DFT results

rev-vdW-DF2 predicts that WCl₅ on Ru(0001) with one hcp-hollow O per four surface Ru atoms in a (2×2) arrangement (molecular adsorption, coverage 0.99 nm⁻²) has a shortest interfacial W-O bond, adsorbate W to substrate O of 2.00 Å.
DFT-r2SCAN gives calcium fluoride (Fm3̄m) (CaF2 prototype, tensile axis ∥ [100], all other σij = 0) (remark: past the first instability in r2SCAN) a transverse strain perpendicular to the loading direction and to [010] at 12.5% tensile strain of -2.1 %, a transverse strain perpendicular to the loading direction and to [010] at 15% tensile strain of -2.4 %, a transverse strain perpendicular to the loading direction and to [010] at 17.5% tensile strain of -2.6 %, a transverse strain perpendicular to the loading direction and to [010] at 20% tensile strain of -2.7 %, a transverse strain perpendicular to the loading direction and to [010] at 22.5% tensile strain of -2.8 % and a transverse strain perpendicular to the loading direction and to [010] at 25% tensile strain of -2.8 %.
DFT-r2SCAN gives an O atom (bonded to 3 In; 2.54 Å from the defect) at an O vacancy holding two H (charge +2; as one H on metal and a hydroxyl; the missing O was bonded to 4 In; nearest metals In at 2.1 Å, In at 2.3 Å, In at 2.6 Å, In at 2.6 Å and In at 3.3 Å) in amorphous mixed oxide of indium, gallium and zinc in the atomic proportions 4:2:3 (remark: such values missed their lab check; a learned potential made the glass) a nuclear quadrupole coupling constant C_Q of ¹⁷O of 6.48 MHz and an asymmetry parameter of the nuclear quadrupole interaction of 0.60.
transition-state theory on r2SCAN+rVV10 predicts that the reaction Mo(CO)6 → Mo(CO)5* + CO* at a full inhibitor layer of hexanethiol (bound by HexSH → C6H13S* + ½ H2; 6.1 per nm²), less one molecule per cell, on clean tungsten (110) surface (A = 1.48 nm², P = 10 Pa) (remark: not checked against measurements; a lower path may exist; from a constrained structure, not a true saddle; the reference layer relaxed to a lower form; the top may be a constrained point on the way into the layer; with estimated vibrations) has a log10(r_net / s⁻¹) per site at 150 °C, competing reactions neglected of -31.7, a log10(r_net / s⁻¹) per site at 250 °C, competing reactions neglected of -26.1 and a log10(r_net / s⁻¹) per site at 350 °C, competing reactions neglected of -22.2.
HSE06 on r2SCAN geometries predicts that a Ga atom (bonded to 4 O at 1.83 to 1.89 Å) (the highest in coupling of 3 such) in amorphous In-Ga-O with In:Ga = 1:5 (quenched, defect-free, sample ID 1) (remark: such values missed their lab check; a learned potential made the glass) has a ⁷¹Ga C_Q of 18.2 MHz.
PBEsol + Boltzmann transport with a constant relaxation time gives Lu₂Mo₂C₃ (C2/m) (crystal structure from r²SCAN, cell edges b, c, a in order of increasing length) (remark: the same calculation in r2SCAN missed its lab check on Hall coefficients for a constant mean free path; the mean Hall coefficient's sign depends on the scattering that is assumed; so anisotropic that a polycrystal's value can lie far from the mean) an ordinary Hall coefficient R0 in the weak-field limit at 295 K, averaged over directions (negative for electron-like carriers) of -5.33 ×10⁻¹⁰ m³/C.
r2SCAN+rVV10 predicts that polar o-Hf₀.₅Zr₀.₅O₂ with 18.8% of the cations replaced by Ga and 4.69% of the O sites left vacant as compensation (zero external stress, random alloy modelled by one Hf₁₃Zr₁₃Ga₆O₆₁ SQS) has a mean Bader charge on Ga atoms of 1.99 e, a mean Bader charge on Hf atoms of 2.71 e, a mean Bader charge on Zr atoms of 2.69 e and a mean Bader charge on O atoms of -1.35 e.
ωB97M-V//ωB97X-D3(BJ) predicts that the gas-phase dissociation ReO3(OMe)⁺ → ReO2(OMe) + O⁺ (remark: not checked against measurements) has a dissociation energy (T = 0 K) of 8.21 eV.
optB88-vdW on rev-vdW-DF2 geometries predicts that an ordered monolayer of the carboxylic acid C13H23F3O2 (R-COOH → RCOO* + H*, R = 12,12,12-trifluorododecyl, H* on a surface anion) on pristine m-HfO₂(1̄11) (2-molecule cell, 4.58 molecules/nm²) (remark: this kind of calculation missed its lab check; such changes were mostly too negative) has a work function change upon coating (vacuum level shift, no band bending) of 1.28 eV.
harmonic transition-state theory on r2SCAN+rVV10//rev-vdW-DF2 gives the reaction Al(N(CH3)2)3* → Al(N(CH3)2)2* + N(CH3)2* on Al-terminated Al3Ti(110) (remark: the same calculation in rev-vdW-DF2 missed its lab check on barriers; the saddle has no imaginary mode on a rigid slab; the barrier may be too low, as DFT didn't follow the whole path) a log10(k1/s⁻¹), forward step, T = 200 °C of 4.8, a log10(k1/s⁻¹), forward step, T = 300 °C of 6.3, a log10(k1/s⁻¹), forward step, T = 400 °C of 7.3, a log10 of the backward rate constant in site⁻¹ s⁻¹ at 300 °C and unit coverages of 2.1 and a log10 of the fraction of gas-phase collisions with the surface that lead to reaction at 300 °C of 0.0.
B2GP-PLYP-D3(BJ)//ωB97X-D3(BJ) predicts that the gas-phase dissociation SiMeI3 → SiMeI2 + I (remark: not checked against measurements) has a bond dissociation energy D_0 of 3.04 eV.
LAK + Landauer transport predicts that the asymmetric 61.9° grain boundary (1 -5 5)/(-7 -1 1) (Σ17) in A15 Mo3Al (remark: the same calculation in r2SCAN missed its lab check on pure metals' clean boundaries; may depend on the cell's size; may not be converged) has an ASR (area-specific resistance) of 2.85 fΩ m², a mean probability of electron backscattering into the (1 5̄ 5) grain for incidence from that grain of 58.2 %, a mean probability of electron backscattering into the (7̄ 1̄ 1) grain for incidence from that grain of 63.0 % and a Landauer–Büttiker conductance per unit area of 0.2126 ×10¹⁵ S/m².
DFT-r2SCAN predicts that V_O defect in the interface region of a-Al₂O₃ on a-InGaZnO₄ (2.0 Å into the amorphous Al2O3 from interface 1, total charge +1, reaction: H in the O vacancy → the vacancy + H on a nearby anion) (remark: one path at one site in one model; the products have a lower arrangement; not checked against measurements) has a reverse barrier of 0.87 eV and a ΔE_rxn of 1.41 eV.
LAK + Boltzmann transport with a constant mean free path gives orthorhombic copper germanium selenide (structure optimized with r2SCAN, axes chosen so that b > c > a) (remark: the same calculation in r2SCAN missed its lab check; its Fermi surface is small, so slight doping could change this greatly; it has a gap, or nearly one, in some functional, so may be no metal; a component's sign depends on the scattering that is assumed; so anisotropic that a polycrystal's value can lie far from the mean) an ordinary Hall coefficient for B ∥ a and ωcτ ≪ 1 at 295 K (RH < 0 for electrons) of -173 ×10⁻¹⁰ m³/C, an ordinary low-field Hall coefficient RH for B ∥ b at 295 K (negative for electrons) of 104 ×10⁻¹⁰ m³/C, an ordinary weak-field Hall coefficient at 295 K with the field along the c axis (negative for electron-like carriers) of -147 ×10⁻¹⁰ m³/C and an ordinary Hall coefficient R0 in the weak-field limit at 295 K, averaged over directions (negative for electron-like carriers) of -71.8 ×10⁻¹⁰ m³/C.
RPBE//rev-vdW-DF2 gives the reaction Ru(Cp)* → Ru* + (Cp)* on Al-terminated RuAl(100) (remark: this method puts whole depositions too far uphill) a ΔE of reaction with adsorbates at infinite separation of 1.42 eV.
r2SCAN+rVV10 on rescaled r2SCAN geometries gives one H atom captured by the W monovacancy in tungsten semicarbide (P3̄1m) (H with 3 W and 1 C neighbors, including W vacancy formation, chemical potentials from gaseous H₂ for H and the pure element for W) (remark: not checked against measurements) a heat of solution without zero-point correction of 1.40 eV and an energy of dissolution (r2SCAN ZPVE included) of 1.46 eV.
r2SCAN+rVV10 predicts that PH₃ adsorbed on α-cristobalite SiO₂(101) with 4.9 Si-CH₃ per nm² (molecular adsorption, coverage 0.61 nm⁻²) has a shortest non-bonded adsorbate H to surface O distance of 2.56 Å and a largest adsorption-induced change in P-H bond length of -0.001 Å.
DFT-r2SCAN predicts that an O atom (bonded to 2 In and 1 Zn; 3.96 Å from the defect) at an O vacancy holding one H (charge -1; as H on metal; the missing O was bonded to 3 In and 1 Zn; nearest metals In at 1.7 Å, Zn at 2.0 Å, In at 2.5 Å, In at 2.7 Å and In at 2.8 Å) in amorphous InGaZnO4 of low density (5.53 g/cm³) (remark: not checked against measurements; a learned potential made the glass; it may ionize in a larger cell; metals trap two of the electrons, and in HSE06 such forms are almost never as stable as charge +1; without the cell's charged background, about 0.2 eV higher per unit of positive charge; with the core hole its sign may differ) has an O 1s XPS binding energy shift (initial-state approximation) referenced to the mean of all O sites in the defect-free film of -0.17 eV and an initial-state O 1s core-level binding energy shift relative to the same atom in the defect-free structure of -0.03 eV.
r2SCAN+rVV10//rev-vdW-DF2 gives Cl* on Si-terminated Mo₃Si(110) (* = surface-bound atom) (remark: the same calculation in rev-vdW-DF2 missed its lab check on binding energies) a harmonic Gibbs free energy of adsorption at 10 Pa and 200 °C of -2.36 eV, a harmonic Gibbs free energy of adsorption at 10 Pa and 300 °C of -2.16 eV and a harmonic Gibbs free energy of adsorption at 10 Pa and 400 °C of -1.96 eV.
DFT-r2SCAN gives boron replacing aluminum at the intrinsic stacking fault on the (111) plane in aluminum arsenide (F4̄3m) (in the q = 0 charge state) (remark: not checked against measurements) a segregation energy at the site closest to the fault plane (negative = bound) of 0.033 eV, a ΔE_seg (most favorable site near the fault, negative = segregation favored) of -0.009 eV and a change in fault energy per 1% of sites, estimated for a dilute random solid solution of 0.1 mJ/m².
RPBE//rev-vdW-DF2 gives the reaction Ir(acac)2* + H* → Ir(acac)* + Hacac* on Si-terminated IrSi(011) (axes b < a < c) (Hacac: acetylacetone (enol), acac: acetylacetonate) (remark: a much lower path may exist; only an estimate, as no saddle converged) an activation barrier with respect to the separately adsorbed reactants of 1.58 eV.
scalar-relativistic Hartree-Fock gives an isolated system of one neutral neon atom and one neutral sodium atom (head-on impact, CM-frame energies, lowest electronic state obtained) (remark: not checked against measurements) a closest-approach distance at 1000 eV of 0.3183 Å and a closest-approach distance at 3000 eV of 0.186 Å.
LAK on r2SCAN geometries predicts that 1.3×10²¹ cm⁻³ As-doped SiC (polytype 4H, P63mc, C-site dopant fraction 2.78%) (periodically repeated neutral dopants, h site coordinated by 4 Si, r2SCAN lattice constants of the pristine host, site symmetry 3m, no SOC) (remark: not checked against measurements; another form is close in energy, and other methods may prefer it) has a Fermi energy above the conduction band edge for jellium doping of the pure host to the same electron density of 0.372 eV.
DFT-HSE06 gives an adatom of Au on free-standing monolayer 1T-HfSe2 (remark: a charge is only barely stable) a most stable charge state for EF at midgap of 1 e, a most positive stable charge state of 1 e and a lowest thermodynamically stable charge state of -1 e.
r2SCAN+rVV10 predicts that polar orthorhombic (Pca21) ZrO2 with Yb on 6.25% of the cation sites and compensating vacancies on 1.56% of the O sites (stress-free, one quasi-random Zr30Yb2O63 cell, uniform polarization reversal through the tetragonal structure) has a mean anion displacement relative to the cations of 0.534 Å and an average dynamical charge per anion along the switching path of -1.97 e.
LAK on r2SCAN geometries predicts that an O atom (bonded to 1 In and 3 Zn; 3.25 Å from the defect) at an O vacancy holding one H (charge +1; as H on metal; the missing O was bonded to 4 Zn; nearest metals Zn at 2.0 Å, Zn at 2.1 Å, Zn at 2.2 Å, Zn at 2.6 Å and Zn at 3.6 Å) in amorphous In-Zn-O with In:Zn = 1:5 (remark: such values missed their lab check; a learned potential made the glass; includes a lasting rearrangement of the glass) has a nuclear quadrupole coupling constant C_Q of ¹⁷O of 3.14 MHz.
rev-vdW-DF2//r2SCAN+rVV10 gives the reaction BuSH → SBu* + H* (by S-H scission, on the surface's metal atoms; BuSH = butanethiol) on Mo(110) with a (2×1) overlayer of 0.5 ML O in threefold hollow sites (supercell area of 1.12 nm²) (remark: r2SCAN+rVV10 missed its lab check on barriers) a transition-state energy relative to the adsorbed state of 0.35 eV and a transition-state level, with the zero of energy at the separated reactants of -0.94 eV.
B3LYP-D4/C-PCM with no outer waters gives Co(C₂H₃N)(H₂O)₅²⁺ (aq) (octahedral, quartet, ligand bound by 1 N; ligand, in any protonation state: acetonitrile) a highest harmonic vibrational frequency of 3828 cm-1.
rev-vdW-DF2 predicts that TiCl₄ on pristine WC(0001) with an outermost W layer (coverage 1.14 per nm², reacted: split into TiCl2 (on W) and 2 × Cl (on W), 2 Ti-Cl bonds opened) (remark: the same calculation in r2SCAN+rVV10 missed its lab check; other products may be lower) has an adsorption energy with surface reaction, referenced to the gas-phase molecule (exothermic negative) of -3.75 eV.
B2GP-PLYP-D3(BJ)//ωB97X-D3(BJ) predicts that the gas-phase dissociative ionization e⁻ + nBuOH → CH3CH2CH2CH2O + H⁺ + 2 e⁻ (parent molecule: 1-butanol) (remark: this method's mean absolute error is over its lab check's limit) has a thermochemical reaction threshold ΔE(0 K) of 17.89 eV.
r2SCAN on r2SCAN+rVV10 geometries predicts that one CO molecule in organosilicate glass (SiCOH) with one methyl group to each Si (modelled as Si22C22O33H66) (at one cell's bottleneck, centred 1.76 Å from the nearest atom of the undisturbed glass, closest contact O to H 2.34 Å) (remark: not checked against measurements; the glass is a bond-switching model) has an ETS − E_gas for permeation (TS: highest point of the easiest path through the glass, gas: free-gas reference state) of 0.37 eV and a bottleneck energy of the easiest diffusion path through the glass, relative to the most stable site of 0.42 eV.
ωB97X-D3(BJ) gives the gas-phase silylation Ru(CH3)Cp(CO)2 + SiH4 → Ru(SiH3)Cp(CO)2 + CH4 an entropy of the singlet transition state relative to the separated reactants at 298 K and 1 bar of -137.9 J/(mol K) and a ZPE contribution to ΔH‡ relative to the separated reactants on the singlet surface of 0.7 kJ/mol.